- single interstitial Zn atom in a-La2Si2O7, ensemble mean over amorphous models, lowest-energy site in each: PBEsol on r²SCAN geometries (remark: not checked against measurements; a learned potential made the glass) transition level above valence band (+2/0) 3.11 eV
- dysprosium oxide (Dy2O3) (Ia-3), beryllium atom occupying a dysprosium lattice site (Be_{Dy}), site 8a, first coordination shell 6 × O, average site–O distance 2.28 Å: r²SCAN with HSE06 band edges + a polaron self-interaction correction (remark: the host's gap may be too narrow; the carriers probably lie mostly on the host's atoms; this method missed its lab check; 4f levels left out) transition level above valence band (0/-1) 1.48 eV, transition level below conduction band (0/-1) 3.97 eV
- monoclinic gallium oxide, cobalt atom occupying a gallium lattice site (Co_{Ga}), at the 4i position with 6 O nearest neighbours at 2.00 Å on average: HSE06 hybrid DFT (remark: less sure for a partly filled d or f shell; the host's gap may be too narrow; this method missed its lab check) transition level above valence band (+1/0) 0.95 eV, transition level below conduction band (+1/0) 3.26 eV, transition level above valence band (0/-1) 2.51 eV, transition level below conduction band (0/-1) 1.70 eV
- 4H-silicon carbide, sulfur atom occupying a carbon lattice site adjacent to the nitrogen interstitial (S_{C}–N_{i}), hexagonal C site, spin moment 1 μB in charge state 0 and 0 μB in charge state -1, metastable in charge state 0: DD-r²SCAN (remark: one charge is never the lowest (negative U)) transition level above valence band (0/-1) 1.64 eV, transition level below conduction band (0/-1) 1.86 eV
- α-Al2O3 (R-3c), Hg on Al's site, net spin 1 μB at charge 0 and 0 μB at charge -1: HISS (remark: this method missed its lab check) transition level above valence band (0/-1) 2.23 eV, transition level below conduction band (0/-1) 7.22 eV
- orthorhombic antimony selenide (Pnma), palladium atom occupying an antimony lattice site (Pd_{Sb}), 4c site, 5-fold coordinated by selenium, average site–Se distance 2.84 Å: G0W0 from r²SCAN + r²SCAN+rVV10 relaxation energies (remark: less sure for a partly filled d or f shell; not converged with the cell's size; not checked against measurements) transition level above valence band (+1/0) 0.28 eV, transition level above valence band (0/-1) 0.63 eV, transition level above valence band (-1/-3) 1.05 eV
- ZnInGaO4 (R3m), interstitial Pt: r²SCAN with HSE06 band edges (remark: a lower state may be missing; spin-orbit coupling matters here, and is left out; less sure for a partly filled d or f shell; the host's gap may be too narrow) transition level above valence band (+2/0) 2.15 eV, transition level below conduction band (+2/0) 0.88 eV
- rhombohedral LaAlO3 (R-3c), Bi on Al's site: G0W0 from r²SCAN + r²SCAN relaxation energies (remark: spin-orbit coupling matters here, and is left out; r2SCAN misplaces the host's 4f levels; the host's gap may be too narrow; not converged with the cell's size; not checked against measurements) transition level above valence band (+2/0) 2.91 eV
- single interstitial Ni atom in a-Al2SiO5, ensemble mean over amorphous models, lowest-energy site in each: r2SCAN meta-GGA (remark: not checked against measurements; a learned potential made the glass; inside a band) transition level above valence band (+3/+2) -1.05 eV
- an adatom of B on free-standing monolayer 2H-MoSe2: HSE06 hybrid DFT (remark: the same atoms are lower as another defect; such values missed their lab check) transition level above valence band (+2/+1) -0.43 eV, transition level below conduction band (+2/+1) 2.41 eV, transition level relative to the vacuum level (+2/+1) -6.16 eV, transition level above valence band (+1/0) 0.88 eV, transition level below conduction band (+1/0) 1.09 eV, transition level relative to the vacuum level (+1/0) -4.84 eV
- gallium phosphide (GaP), chlorine atom occupying a phosphorus lattice site (Cl_{P}), total spin moment of 1 μB in the +1 charge state and 0 μB in the 0 charge state: HSE06 hybrid DFT (remark: one charge is never the lowest (negative U)) transition level above valence band (+1/0) 1.46 eV, transition level below conduction band (+1/0) 0.80 eV
- aluminum nitride (AlN), antimony atom occupying a nitrogen lattice site (Sb_{N}), total spin moment of 1 μB in the +1 charge state and 0 μB in the 0 charge state: HSE06 hybrid DFT transition level above valence band (+1/0) 1.97 eV, transition level below conduction band (+1/0) 3.62 eV